First-principles data

Crystal, System, Functional, Lowest Γ-point phonon frequency excluding acoustic modes (imaginary reported as negative) [cm⁻¹]
alpha-iron disilicide, "[001] axis strained by +2%, remaining dimensions unchanged", r²SCAN, 235.3